Simulation summary

Q: What does r²SCAN give for Ti4Al2CN [P-3m1]?
A: The elastic constant C11 is 315 GPa, the elastic constant C12 is 53.7 GPa, the elastic constant C13 is 92.3 GPa, the elastic constant C33 is 290 GPa, the elastic constant C44 is 130 GPa and the elastic constant C14 is 0.9 GPa.

Task: estimate the r²SCAN result for V₃SbP₆O₂₄ [P1].
Answer: elastic constant C11 132 GPa, elastic constant C12 10.5 GPa, elastic constant C13 46.8 GPa, elastic constant C22 130 GPa, elastic constant C23 45.7 GPa and elastic constant C33 91.7 GPa

Q: What does r²SCAN+rVV10 give for C₆H₁₀Ag₂I₂N₂S₂ [P1̄]?
A: The elastic constant C44 is 7.7 GPa, the elastic constant C55 is 8.0 GPa, the elastic constant C66 is 7.4 GPa, the elastic constant C14 is 0.9 GPa, the elastic constant C15 is 0.5 GPa and the elastic constant C16 is -3.0 GPa.

Q: What does r²SCAN give for FeCoS₄ [P2/m]?
A: The elastic constant C11 is 280 GPa, the elastic constant C12 is 82.2 GPa, the elastic constant C13 is 45.5 GPa, the elastic constant C22 is 248 GPa, the elastic constant C23 is 50.5 GPa and the elastic constant C33 is 327 GPa.

Q: What does r²SCAN give for Th(HSO4)2(SO4) [P-1]?
A: The elastic constant C11 is 105 GPa, the elastic constant C12 is 39.5 GPa, the elastic constant C13 is 42.8 GPa, the elastic constant C22 is 56.6 GPa, the elastic constant C23 is 26.2 GPa and the elastic constant C33 is 66.0 GPa.

Task: estimate the r²SCAN+U result for WMnZn₂O₆ [R3].
Answer: elastic constant C15 3.8 GPa

Task: estimate the r²SCAN result for Ga₂ZnCuIr₂Zr₃ [Amm2].
Answer: elastic constant C44 78.1 GPa, elastic constant C55 97.8 GPa and elastic constant C66 95.9 GPa

Task: estimate the r²SCAN result for Ca6Ga5Al [Cmmm].
Answer: elastic constant C44 45.1 GPa, elastic constant C55 47.3 GPa and elastic constant C66 12.5 GPa

Task: estimate the r²SCAN result for LaMn2PN [Cmcm].
Answer: elastic constant C11 209 GPa, elastic constant C12 65.8 GPa, elastic constant C13 75.2 GPa, elastic constant C22 232 GPa, elastic constant C23 27.9 GPa and elastic constant C33 199 GPa

Task: estimate the r²SCAN result for GaSc₄AsSe₂ [P2/m].
Answer: elastic constant C11 139 GPa, elastic constant C12 46.4 GPa, elastic constant C13 51.4 GPa, elastic constant C22 141 GPa, elastic constant C23 57.0 GPa and elastic constant C33 137 GPa

Q: What does r²SCAN+rVV10 give for C₁₀H₈Br₂CdCl₂N₂ [P2₁/c]?
A: The elastic constant C46 is 3.8 GPa.

Q: What does r²SCAN give for MnCoIrAl [F-43m]?
A: The elastic constant C11 is 263 GPa, the elastic constant C12 is 148 GPa and the elastic constant C44 is 147 GPa.

Q: What does r²SCAN+rVV10 give for C12H11N3 [P21]?
A: The elastic constant C11 is 15.1 GPa, the elastic constant C12 is 12.4 GPa, the elastic constant C13 is 10.2 GPa, the elastic constant C22 is 21.3 GPa, the elastic constant C23 is 11.4 GPa and the elastic constant C33 is 19.3 GPa.

Q: What does r²SCAN give for Ta5Mn [P4/mmm]?
A: The elastic constant C11 is 333 GPa, the elastic constant C12 is 159 GPa, the elastic constant C13 is 165 GPa, the elastic constant C33 is 293 GPa, the elastic constant C44 is 84.5 GPa and the elastic constant C66 is 73.3 GPa.

Task: estimate the r²SCAN+U result for Ta₂MnCa₂O₈ [C2/c].
Answer: elastic constant C11 152 GPa, elastic constant C12 85.9 GPa, elastic constant C13 75.8 GPa, elastic constant C22 158 GPa, elastic constant C23 112 GPa and elastic constant C33 251 GPa

Task: estimate the r²SCAN result for Y₄CaS₆ [Cmcm].
Answer: elastic constant C44 30.4 GPa, elastic constant C55 27.0 GPa and elastic constant C66 62.7 GPa

Q: What does r²SCAN give for Y₈Ge₅Sb [I4̄]?
A: The elastic constant C11 is 141 GPa, the elastic constant C12 is 29.7 GPa, the elastic constant C13 is 35.9 GPa, the elastic constant C33 is 146 GPa, the elastic constant C44 is 36.1 GPa and the elastic constant C66 is 32.7 GPa.

Task: estimate the r²SCAN result for Gd₃Si₂O₆Cl₅ [C2/m].
Answer: elastic constant C46 0.8 GPa

Task: estimate the r²SCAN result for GaZnAg₂Cu [Imm2].
Answer: elastic constant C11 153 GPa, elastic constant C12 63.9 GPa, elastic constant C13 61.8 GPa, elastic constant C22 183 GPa, elastic constant C23 85.7 GPa and elastic constant C33 179 GPa

Q: What does r²SCAN give for AlCuNiMn [F4̄3m]?
A: The elastic constant C11 is 177 GPa, the elastic constant C12 is 133 GPa and the elastic constant C44 is 118 GPa.

Task: estimate the r²SCAN result for FeNi₄S₄ [I4̄2m].
Answer: elastic constant C11 140 GPa, elastic constant C12 62.9 GPa, elastic constant C13 76.2 GPa, elastic constant C33 140 GPa, elastic constant C44 42.4 GPa and elastic constant C66 52.9 GPa

Q: What does r²SCAN give for V3SiC [Cmcm]?
A: The elastic constant C11 is 364 GPa, the elastic constant C12 is 190 GPa, the elastic constant C13 is 148 GPa, the elastic constant C22 is 298 GPa, the elastic constant C23 is 142 GPa and the elastic constant C33 is 468 GPa.

Q: What does r²SCAN give for TaVO5 [P4/n]?
A: The elastic constant C11 is 156 GPa, the elastic constant C12 is -37.7 GPa, the elastic constant C13 is 24.6 GPa, the elastic constant C33 is 149 GPa, the elastic constant C44 is 47.2 GPa and the elastic constant C66 is 49.9 GPa.

Q: What does r²SCAN give for Zn₃Au₄AgCa₂ [P4̄m2] (remark: elastically unstable)?
A: The elastic constant C11 is 71.8 GPa, the elastic constant C12 is 79.7 GPa, the elastic constant C13 is 78.1 GPa, the elastic constant C33 is 126 GPa, the elastic constant C44 is 15.0 GPa and the elastic constant C66 is 19.4 GPa.

Q: What does r²SCAN give for BiSr₂SbO₆ [P2₁/c]?
A: The elastic constant C11 is 204 GPa, the elastic constant C12 is 115 GPa, the elastic constant C13 is 85.6 GPa, the elastic constant C22 is 214 GPa, the elastic constant C23 is 81.6 GPa and the elastic constant C33 is 231 GPa.

Task: estimate the r²SCAN result for VTi₅N₆ [C2/m].
Answer: elastic constant C11 542 GPa, elastic constant C12 154 GPa, elastic constant C13 167 GPa, elastic constant C22 535 GPa, elastic constant C23 167 GPa and elastic constant C33 521 GPa

Task: estimate the r²SCAN+U result for Sr2CoRuO6 [C2/m].
Answer: elastic constant C44 65.1 GPa, elastic constant C55 89.0 GPa, elastic constant C66 56.5 GPa, elastic constant C15 -2.0 GPa, elastic constant C25 -3.8 GPa and elastic constant C35 0.5 GPa

Task: estimate the r²SCAN+rVV10 result for Pb₂K₃Cl₈ [P1̄].
Answer: elastic constant C45 0.6 GPa, elastic constant C46 -0.2 GPa and elastic constant C56 -1.7 GPa

Q: What does r²SCAN give for CeAgRbF₆ [P312]?
A: The elastic constant C11 is 32.8 GPa, the elastic constant C12 is 25.8 GPa, the elastic constant C13 is 17.4 GPa, the elastic constant C33 is 17.7 GPa, the elastic constant C44 is 10.7 GPa and the elastic constant C15 is -2.6 GPa.

Q: What does r²SCAN give for RhNi₂B [Cmcm]?
A: The elastic constant C11 is 336 GPa, the elastic constant C12 is 224 GPa, the elastic constant C13 is 228 GPa, the elastic constant C22 is 353 GPa, the elastic constant C23 is 189 GPa and the elastic constant C33 is 311 GPa.

Q: What does r²SCAN+rVV10 give for CsRbSnS3 [C2/m]?
A: The elastic constant C44 is 2.6 GPa, the elastic constant C55 is 12.1 GPa, the elastic constant C66 is 3.7 GPa, the elastic constant C15 is 5.7 GPa, the elastic constant C25 is -0.4 GPa and the elastic constant C35 is -3.0 GPa.

Task: estimate the r²SCAN result for Mg2AgZn6 [C2/m].
Answer: elastic constant C44 18.9 GPa, elastic constant C55 33.0 GPa, elastic constant C66 47.3 GPa, elastic constant C15 -20.1 GPa, elastic constant C25 -0.1 GPa and elastic constant C35 -12.7 GPa